Calculated properties

We ran PBEsol (partly with r2SCAN force constants) + T-matrix and Boltzmann transport on a substitutional Si impurity at the In site (SiIn) in cubic In2O3 (indium site of S6 point symmetry, charge q = +1, scattering from mobile carriers omitted, [defect] = 1 × 10²⁶ m⁻³) (remark: the same calculation in r2SCAN missed its lab check on dopants that give free carriers; the defect's scattering is probably a little low) and found that its κ_L (300 K, defect IFC perturbation only) is 12.1 W/mK. When Al occupying Sc sites at the coincidence-lattice interface of Al3Sc(111) against N-terminated TaN(0001) (WC structure) (antisite areal density 1/0.87 nm⁻², 1:4 coincidence-site supercell, twisted by 0°, with -1.6% and -1.6% strain on TaN) is calculated with PBEsol (remark: the same calculation in r2SCAN missed its lab check; an idealized interface, with no sites tried inside the TaN; the conductor would break within itself first; the fracture surfaces are metastable), the ΔW_sep per antisite (Rice–Wang), antisite on the Al3Sc fracture surface, negative if embrittling is 0.06 eV. When a C atom (in C2H6N; bonded to 3 H and N; one of 2 alike) of reacted SiH3(NMe2) (split into SiH3 (on Si) and C2H6N (on Si)) on bare Si(100), with buckled dimers (p(2×2)) (coverage 0.85 per nm²) is calculated with HSE06 ΔSCF on r2SCAN+rVV10 geometries (remark: not checked against measurements; other products may be lower), the core-level C 1s binding-energy shift (relative to C bonded to 3 H and N in gaseous SiH3(NMe2)) is -1.02 eV. We ran ωB97M-V//ωB97X-D3(BJ) on the gas-phase abstraction Si(CH3)3(N(CH3)2) + OH → Si(CH2)(CH3)2(N(CH3)2) + H2O (remark: this method missed its lab check on activation energies) and found that its 298 K activation enthalpy for the doublet channel measured from the separated-reactant asymptote is -7.3 kJ/mol. We ran r2SCAN on HSE06 geometries on the vacancy–N complex (VO–NO) in Si2N2O in Cmc21 (charge +2, spin 1/2, about Cs symmetry, nucleus: O with 2 Si at 1.61 to 1.63 Å, 5.18 Å from the atom with the most spin, mean of 2 alike) and found that its ¹⁷O quadrupolar coupling constant C_Q is -5.00 MHz and its local spin population from Voronoi analysis is 0.003 electrons. When TiO2 in the rutile structure with Ti partially replaced by Al and Ta (1 and 1, respectively, in 8 formula units) (most stable configuration found, (110)-oriented film coherently strained on RuO2, Cm symmetry, ideal rutile axes with a ≤ b) is calculated with PBEsol on r2SCAN+rVV10 geometries (remark: not checked against measurements; for one orientation of the dopants), the ⟨Z*_aa⟩ of Ti is 5.95 e, the average Ti Born charge Z* parallel to b is 5.95 e, the average Born effective charge of Ti along the c axis is 6.66 e, the ⟨Z*_aa⟩ of Al is 3.69 e, the average Al Born charge Z* parallel to b is 3.69 e and the average Born effective charge of Al along the c axis is 4.21 e. When the gas-phase dissociative electron attachment e⁻ + MoCpCl(CO) → MoCl(CO) + Cp⁻ is calculated with PBE0-D3(BJ)//ωB97X-D3(BJ) (remark: not checked against measurements), the 0 K thermochemical threshold energy is 1.99 eV. We ran ωB97M-V//ωB97X-D3(BJ) on the gas-phase dissociative electron attachment e⁻ + ZnCl2(py) → ZnCl2⁻ + pyridine (py: pyridine) (remark: not checked against measurements) and found that its 0 K thermochemical threshold energy is -0.01 eV. We ran RPBE//rev-vdW-DF2 on the reaction CCHCC* → CHC* + C2* on Ru(10-15) and found that its barrier height from the adsorbed reactant to the transition state is 0.67 eV. We ran harmonic transition-state theory on optB88-vdW//rev-vdW-DF2 on the reaction HCl* → Cl* + H* on Si-terminated tetragonal MoSi2(112) precovered with 8.1 Cl per nm² (1.24 nm² cell) (remark: the same calculation in rev-vdW-DF2 missed its lab check on clean surfaces' barriers; the layer has a lower arrangement that the search missed; the surface itself rearranges; counts from the reactant's rearranged layer; the top may be too high, as its layer is in a higher form than the reactant's; may include a further rebuilding of the surface) and found that its log10 of the reactive sticking coefficient at 300 °C, neglecting site blocking by the layer is -8.9. We ran transition-state theory on optB88-vdW//r2SCAN+rVV10 on tetrakis(dimethylamido)zirconium adsorbed on a full inhibitor layer of bis(dimethylamino)dimethylsilane (bound by SiMe2(NMe2)2 → SiC4H12N* + C2H6N*; 1.1 per nm²), less one molecule per cell, on clean TiN (100) facet (cell footprint 1.78 nm², gas pressure set to 10 Pa) (remark: not checked against measurements; its electronic state is in doubt; with estimated vibrations) and found that its common logarithm of the fraction of sites occupied by the intact molecule at equilibrium at 250 °C, disregarding reactions is 0.0. We ran a collision-limit estimate on CCSD(T)//PBE0-D3(BJ) with Lindemann falloff on the gas-phase reaction ScCp2Cl → ScCpCl + Cp (remark: not checked against measurements; the program warned about an electronic state) and found that its log10 of the upper limit to the rate constant in s⁻¹ at 300 °C in 100 Pa of N2 is -21.0.